DFT results

TaSi4C5 (Cm) was studied in PET-OMat-S (machine-learned potential), where its volume equals 11.2 A^3/atom.

Zn2Sn2AsBiSb2 (C2) was studied in DFT-PBEsol, where its volume equals 30.1 A^3/atom.